2H-SiC [#186] was studied in r²SCAN (remark: doubtful: it includes the strain energy of another functional's geometry), where its energy difference ΔE with respect to the R3m phase equals 4.09 meV atom⁻¹.